First-principles data

At the r2SCAN level, the silver rhodium sulfide AgRh2S4 (space group Fd-3m) (remark: the crystal is unstable) shows an energy change ΔE on losing sulfur as a solid of 0.04 eV per S atom.